Calculated properties

hydroxylated α-quartz SiO2(0001) (9.7 geminal OH/nm²), C atom (in C4H12N, which has no bond to the surface; bonded to 3 H and C; one of 2 alike) of reacted HNEt2 (turned into C4H12N (with H from the slab, with no bond to the surface)), adsorbed at an areal density of 0.70/nm² by PBEsol ΔSCF on r²SCAN+rVV10 geometries (remark: its lab check passed, but had no case like this; other products may be lower) => binding energy E_b of the carbon 1s level with respect to the vacuum level of the surface without adsorbates (calibrated to one measured line) 290.97 eV
clean Pd(111), C atom (in CH3In; bonded to 3 H and In) of reacted InMe3 (split into CH3In (on Pd) and 2 × CH3 (on Pd)), adsorbed at an areal density of 0.95/nm² by RPBE ΔSCF on r²SCAN+rVV10 geometries (remark: its lab check passed, but had no case like this; other products may be lower; a charge-transfer final state, so the main line may lie higher) => C 1s binding energy (referenced to the Fermi level, calibrated to one measured line) 283.66 eV
bare (100) face of diamond, reconstructed 2×1 with symmetric dimers, C atom (in C2H5S; bonded to 3 H and C) of reacted EtSH (split into C2H5S (on C) and H (on C)), adsorbed at an areal density of 0.99/nm² by HSE06 ΔSCF on r²SCAN+rVV10 geometries (remark: its lab check passed, but had no case like this; other products may be lower) => binding energy E_b of the carbon 1s level with respect to the vacuum level of the surface without adsorbates (calibrated to one measured line) 290.33 eV, ΔBE(C 1s) vs. the substrate peak -0.67 eV
clean α-Al2O3(1-102), C atom (bonded to 3 H and C; one of 2 alike) of intact adsorbed acetylacetone (enol), adsorbed at an areal density of 0.82/nm² by r²SCAN ΔSCF on r²SCAN+rVV10 geometries (remark: at best metastable, as a reacted form is lower) => binding energy E_b of the carbon 1s level with respect to the vacuum level of the surface without adsorbates (calibrated to one measured line) 291.36 eV